First-principles data

Formula & Symmetry & System & Functional & Remark & E$_{surf}$ [J/m²] \\
\hline
double perovskite MgLa$_2$TiO$_6$(010) & - & thickness t = 5.6 Å & revPBE & doubtful: it includes the strain energy of another functional's geometry & 0.92 \\
platinum nickel germanide PtNiGe$_2$ & Pmc2$_1$ & (010) face, thickness t = 12.1 Å & GGA-PBE & - & 1.56 \\
CrMoCN(11$\bar{2}$0) & P3m1 & thickness t = 7.0 Å & vdW-DF-cx & doubtful: it includes the strain energy of another functional's geometry & 3.11 \\
HfNbCN(11$\bar{2}$0) & R3m & thickness t = 9.5 Å & GGA-PBEsol & - & 3.08 \\
AgCrTe2 & R3m & (11-20) surface, 6.2 Å film & MACE-MPA-0 (machine-learned potential) & - & 0.35 \\
scandium indium aluminum nitride ScInAl$_2$N$_4$ & R$\bar{3}$m & (11$\bar{2}$0) face, thickness t = 4.6 Å & GGA-PBE & - & 2.30 \\
delta′-dititanium nitride(001) & - & thickness t = 11.0 Å & GGA-PBE & doubtful: it includes the strain energy of another functional's geometry & 1.86 \\
BaSiN2 & Cmce & (001) surface, 11.3 Å film & GGA-PBE & - & 1.27 \\
NiB & Cmcm & (001) surface, 10.4 Å film & GGA-PBE & doubtful: it includes the strain energy of another functional's geometry & 2.44 \\
intermetallic CuSn$_4$(110) & Ccce & thickness t = 11.1 Å & revPBE & doubtful: it includes the strain energy of another functional's geometry & 0.35 \\
rock-salt scandium nitride(001) & Fm$\bar{3}$m & thickness t = 9.0 Å & LDA (VWN) & doubtful: it includes the strain energy of another functional's geometry & 1.53 \\
intermetallic Li$_2$PdGa(110) & F$\bar{4}$3m & thickness t = 10.6 Å & PET-MAD-S 1.6 (machine-learned potential) & - & 0.95 \\
intermetallic CoTi(110) & Pm$\bar{3}$m & thickness t = 8.3 Å & GGA-PBE & doubtful: it includes the strain energy of another functional's geometry & 1.74 \\
WGeSi & Cmcm & (001) surface, 7.0 Å film & r²SCAN & doubtful: it includes the strain energy of another functional's geometry & 2.03 \\
ordered Hf$_{0.8}$Ti$_{0.2}$C(100) & C2/m & thickness t = 13.9 Å & GGA-PBEsol & - & 4.29 \\
L12 lanthanum tristannide(111) & Pm$\bar{3}$m & thickness t = 8.2 Å & GGA-PBEsol & - & 0.63 \\